* Zn2SnO4 (P4122):Cl_O 6.25%, 3.1×10²¹ cm⁻³, periodic array of neutral dopants, site beside 3 Zn and 1 Sn, at the undoped r2SCAN lattice: r2SCAN (remark: not checked against measurements) spin-orbit-induced change in the band-filling energy E_F − E_c of the undoped host at equivalent rigid-band electron doping -0.001 eV
* diamond-structure Ge (Fd-3m) in which Be replaces 0.781% of the atoms (N_Be = 3.4×10²⁰ cm⁻³), periodic array of neutral dopants, at the undoped r2SCAN lattice, conduction band edge taken at L: r2SCAN (remark: not checked against measurements) spin-orbit-induced change in the band-filling energy E_v − E_F of the undoped host at equivalent rigid-band hole doping 0.091 eV